When a sheet of Hf2Se3S (+1.6% uniaxial strain along a shortest lattice vector) is calculated with PBEsol, the mean electron effective mass is 0.31 m_e. When TlNbSn2 (space group P63mc) is calculated with PBEsol, the density of states within about 0.2 eV of the Fermi level is 0.570 states/eV per atom. When Y2ScAlN4 (space group P4mm) is calculated with PBEsol, the density is 5.124 g/cm³, the mean distance to the nearest neighbour is 2.122 Å, the lattice constant a is 3.308 Å, the lattice constant c is 9.055 Å and the mean distance from the Al site to its 6 nearest neighbours is 2.235 Å. When Al4AsPN2 (space group P-42m) is calculated with PBE+D3(BJ), the density of states within about 0.2 eV of the Fermi level is 0.154 states/eV per atom. We ran PBE on TlPbI3 (space group Pm-3m) and found that its Poisson's ratio (Hill average) is 0.337. When B1 RbH ((001) plane strained biaxially by -3%) is calculated with PBE, the hole mass (harmonic mean over directions) is 0.811 m_e. When TiSiC2 (space group P3m1) is calculated with WC, the hole mass (harmonic mean over directions) is 0.692 m_e. We ran bond-order (force field) on CdTe ([110] axis strained uniaxially by -2.4%) and found that its energy relative to the unstrained cell is 2.720 meV/atom and its uniaxial stress, positive in tension is -1.057 GPa.